Formula & Symmetry & Functional & Result \\
\hline
MgSc$_2$S$_4$ & Fd$\bar{3}$m & DFT (r2SCAN) & density 2.66 g/cm³; energy above competing phases -14 meV/atom; cohesive energy 5.15 eV/atom \\
Ta$_3$Al & Pm$\bar{3}$n & DFT (r2SCAN) & density 13.61 g/cm³; energy above competing phases 76 meV/atom; cohesive energy 7.02 eV/atom; states at Fermi level 1.35 per eV per atom \\